Simulation summary

Compound, Space group, Case, Theory, Remark, Result
removal of one hydrogen atom from a free CH2FCH=CH2 molecule to leave CH2FCHCH, -, parent molecule: 3-fluoropropene, r2SCAN-D4//ωB97X-D3(BJ), not checked against measurements, BDE at 0 K 4.54 eV
F6Hg3Nb, "P-31m, no. 162", cell and coordinates from the r²SCAN meta-GGA, PBEsol + Boltzmann transport with a constant mean free path, "not checked against measurements; without dispersion, so weakly bound layers or chains may lie too far apart", "[ρ(B) − ρ(0)]/ρ(0) (orbital, B ⊥ J, mean of three axes, Bλ = 100 T nm) 0.80 %; [ρ(B) − ρ(0)]/ρ(0) (orbital, B ⊥ J, mean of three axes, Bλ = 1000 T nm) 25 %; three-axis-averaged longitudinal orbital magnetoresistance at Bλ = 100 T·nm 0.10 %; three-axis-averaged longitudinal orbital magnetoresistance at Bλ = 1000 T·nm 3.1 %"
Si2Ti, "Cmcm, no. 63", "off-center substitutional H at the Si site, 4c silicon site, first neighbor another silicon atom 2.38 Å away", r2SCAN + defect scattering theory, not checked against measurements, "Tr(Δρ0)/(3c) (c → 0) 27.6 μΩ cm per at.%; residual resistivity increase per at.% of defects along [100], dilute limit 22.6 μΩ cm per at.%; b-axis residual resistivity per atomic percent in the dilute limit 43.9 μΩ cm per at.%; out-of-plane (c-axis) residual resistivity per at.%, dilute limit 16.3 μΩ cm per at.%"
amorphous InGaZnO4 cooled from the melt at 270 K/ps, -, "O atom (neighbours Zn at 1.92 Å (which has 5 O), Zn at 1.97 Å (4 O), In at 2.02 Å (5 O); 3.97 Å from the defect) at an O vacancy holding one H (charge -1; as H on metal; the missing O was bonded to 1 In, 1 Ga and 1 Zn; nearest metals Zn at 1.5 Å, Ga at 2.0 Å, In at 2.8 Å, In at 3.2 Å and Ga at 3.3 Å)", HSE06 ΔSCF on r2SCAN geometries, "not checked against measurements; a learned potential made the glass; it may ionize in a larger cell; metals trap two of the electrons, and in HSE06 such forms are almost never as stable as charge +1; without the cell's charged background, about 0.2 eV higher per unit of positive charge", O 1s core-level shift (CLS) from the mean O binding energy in the pristine film -0.70 eV
Al(CH3CH(CH3)O)I adsorbed on Al-terminated γ-TiAl(110), -, -, optB88-vdW//rev-vdW-DF2, the same calculation in rev-vdW-DF2 missed its lab check, "energy of formation from Al(s), CH4(g), H2O(g), HI(g) and H2(g) -1.98 eV"
the gas-phase dissociative ionization e⁻ + TeH(NEtMe) → TeH + NEtMe⁺ (rearranged) + 2 e⁻, -, -, B2GP-PLYP-D3(BJ)//ωB97X-D3(BJ), not checked against measurements, 0 K thermochemical threshold energy 6.82 eV
gaseous Ge(allyl)2, -, name: bis(allyl)germanium, ωB97M-V//ωB97X-D3(BJ), -, Ge 4p component of the MO hosting the attached electron after anion rearrangement 92 %; C 2p component of the MO hosting the attached electron after anion rearrangement 4 %; rms radius of the added electron's orbital after rearrangement of the anion 2.1 angstrom
formation of ring-opened BBB* from cyclo[BBB]* on ruthenium (0001), -, -, optB88-vdW//rev-vdW-DF2, not checked against measurements, ΔE_rxn (species adsorbed separately) -0.90 eV
Mg in place of Al paired with O in place of N at the 180° domain wall on (21-30) in wurtzite AlN, -, "an IDB* with a kink every 2½ cells, whose step moves those kinks, charge 0, defect at (0.333, 0.667, 0) and (0.333, 0.667, -0.5) of the non-polar parent's cell, one defect per 82 Å² of wall", r2SCAN on r2SCAN+rVV10 geometries, not checked against measurements, "ΔE‡ of the domain-wall step through the defect, easier direction 0.526 eV; activation energy for the domain wall to step through the defect (harder direction) 0.820 eV; overall energy barrier for the domain wall to pass the defect, easier direction 1.225 eV; overall energy barrier for the domain wall to pass the defect, harder direction 1.615 eV; ΔE‡ for motion of the undefected domain wall, same area of wall 1.027 eV"
elementary step CHCCH* + * → CHC* + CH* on Cu(111), -, -, r2SCAN+rVV10//rev-vdW-DF2, not checked against measurements, ΔE_rxn (species adsorbed separately) 0.97 eV
"model native oxide of Cu: Cu2O(100), bridging OH coverage 5.6 per nm²", -, "reaction O-[C4H12NSi]* + Hf(NMe2)4 → O-Hf(NMe2)3* + [C4H12NSi]NMe2 (Hf(NMe2)4 = tetrakis(dimethylamido)hafnium) at a full inhibitor layer of bis(dimethylamino)dimethylsilane (bound by SiMe2(NMe2)2 + H* → SiC4H12N* + C2H7N; 1.4 per nm²), A = 1.43 nm² per cell", r2SCAN+rVV10, an unconfirmed saddle; other bonds change too, Bader charge of the reacting O atom at the transition state -1.48 e; Bader charge of the reacting Si atom at the transition state 3.11 e; Bader charge of the reacting Hf atom at the transition state 2.43 e; Bader charge of the reacting N atom at the transition state -1.25 e
gaseous MnO2, -, name: manganese dioxide, ωB97X-D3(BJ), -, centre-to-ligand Mn–O distance 1.575 angstrom; ∠O–Mn–O 130 °
diffusion of the Ni self-interstitial along the coincidence interface of Si-terminated NiSi2(111) with Ti-terminated TiN(111), -, "7:12 lattice match, 10.9° rotation, strains of -2.8% and -2.8% in TiN", DFT-PBEsol, the same calculation in r2SCAN missed its lab check; an idealized interface, E_seg relative to the same defect in bulk NiSi2 (negative = bound) -1.71 eV
N2OSi2, "Cmc21, no. 36", "Sb-on-Si substitution, at the chemical-potential limit giving the lowest formation energy, Δμ(Sb) = 0 eV, Δμ(Si) = -1.69 eV (elemental references)", r2SCAN with HSE06 band edges + a polaron self-interaction correction, not converged with the cell's size; not checked against measurements, E_form at the VBM (q = 0) 4.97 eV; formation energy for EF in the middle of the band gap 4.97 eV
surface-hydroxylated m-ZrO2(-111) having 4.5 bridging hydroxyls (OH) per nm² and then taking up 4.5 HF/nm², -, surface area of 1.33 nm² per cell, r2SCAN+rVV10, "a rebuilt layer, which a real surface needn't reach; from a provisional projection", arithmetic mean of the H-O ICOHP over added H atoms bonded to 1 O -9.19 eV; mean hydrogen–oxygen bond order (ICOBI) for added hydrogen bound to 1 O 0.77
Bi in place of Ba at the 180° domain wall on (100) in tetragonal BaTiO3, -, "with a and b clamped to SrTiO3, charge +1, defect at (0, 0, 0) of the non-polar parent's cell, one defect per 65 Å² of wall", r2SCAN on r2SCAN+rVV10 geometries, "not checked against measurements; the defect partly reverses its neighbours; uncorrected for its images' field, which can attract the wall", defect-to-DW binding energy (positive means attraction) 0.001 eV; absolute domain-to-domain energy difference of the defect 0.000 eV
gas-phase formation of IrF5I and SiH2FI from IrF6 and SiH2I2 via ligand exchange, -, -, transition-state theory with Eckart tunneling on r2SCAN-D4//ωB97X-D3(BJ), "not checked against measurements; in ωB97M-V at 300 °C it's limited by collisions, so only an upper bound; one step's saddle wasn't found in DFT; overstated, as the saddle lies below the reactants; strong spin-orbit coupling is left out", base-10 logarithm of the limiting high-pressure rate constant k∞ in cm³ molecule⁻¹ s⁻¹ at 100 °C -14.4; base-10 logarithm of the limiting high-pressure rate constant k∞ in cm³ molecule⁻¹ s⁻¹ at 200 °C -14.2; base-10 logarithm of the limiting high-pressure rate constant k∞ in cm³ molecule⁻¹ s⁻¹ at 300 °C -14.1; base-10 logarithm of the limiting high-pressure rate constant k∞ in cm³ molecule⁻¹ s⁻¹ at 400 °C -14.0
4H-CSi, -, "N-on-C substitution, 4H polytype, C(h) site, q = +1, no phonon-carrier scattering, defect concentration 1×10²⁰ cm⁻³, T = 300 K, RTA", r2SCAN + T-matrix and Boltzmann transport, this method missed its lab check on dopants that give free carriers; the defect's scattering is probably a little low, frequency below which phonons contribute 50% of κL 4.8 THz; mean free path below which phonons carry 50% of the heat 880 nm
organosilicate glass (SiCOH) with 25% of its bridges as Si-CH2-Si (Si32C16O48H32 model), -, "one Kr atom, at the bottleneck of one simulation cell, in a ring of 11 Si, 3 C and 8 O atoms, centered 0.95 Å from the nearest atom of the unperturbed glass, shortest contact Kr–H 2.43 Å", transition-state theory on r2SCAN+rVV10, not checked against measurements; the glass is a bond-switching model; may hold only below about 10^5 Pa; uncertain by an order of magnitude or more; a real film may be far more permeable, "cell-specific log10 permeability (mol/(m s Pa), dilute gas, T = 25 °C) -41.6"
one V atom on unsupported monolayer h-BN with one missing N atom, -, adsorbed state for incidence from below, r2SCAN+rVV10, -, QTAIM charge of V 0.60 e; atomic moment of vanadium by Hirshfeld analysis 3.17 μB; total magnetic moment 4 μB; shortest V-B distance 2.10 angstrom
"AB-type thermal ALD process for Rh on Rh(111) (A = Rh(cod)Cp, B = H2O2)", -, "doses: 10 Pa for 2 s then 100 Pa for 10 s, with 5 s purges, cod: 1,5-cyclooctadiene", a mean-field microkinetic model on r2SCAN+rVV10//rev-vdW-DF2 (worse than guessing on published processes), "this model missed its lab check; the model has no sink for the precursor's carbon, so any that stays limits growth; no sign that the precursor is stable; the slab's lower magnetic state isn't used", ALD window upper limit (scan range 50–400 °C) 400 °C
amorphous oxide of Ga and Zn in the atomic ratio 1:5, -, "Zn atom (bonded to 4 O; 2.68 Å from the defect) at interstitial H (charge +1; as a hydroxyl; nearest metals Zn at 2.3 Å, Zn at 2.4 Å, Zn at 2.5 Å, Zn at 2.7 Å and Zn at 2.7 Å)", LAK on r2SCAN geometries, such values missed their lab check; a learned potential made the glass; includes a lasting rearrangement of the glass, ⁶⁷Zn C_Q 30.4 MHz
dissociative electron attachment to gas-phase GeCl3(NiPr2) yielding GeCl2(NiPr2)⁻ + Cl, -, -, r2SCAN-D4//ωB97X-D3(BJ), not checked against measurements, 0 K thermochemical threshold energy 0.77 eV
m-HfO2, -, "defect pair of a H interstitial and a H interstitial, overall spin moment 1 μB when the defect charge is +1, 0 μB when it is 0, metastable arrangement when it is 0", DD-r2SCAN, one charge is never the lowest (negative U); a lower electronic state was found; the host also self-traps holes; such values missed their lab check, "PL FWHM (0 K, hole capture, initial charge 0) 0.49 eV"